DFT results

With DFT-PBEsol, we obtain for YPt2Al (P63/mmc) an elastic stiffness c33 of 199.0 GPa, an elastic stiffness c44 of 59.99 GPa, a Poisson's ratio from the Hill-averaged bulk and shear moduli of 0.336, a v_L (polycrystal) of 4.297 km s⁻¹, a polycrystalline transverse sound velocity of 2.135 km s⁻¹ and a Debye temperature from elastic constants of 271.1 K.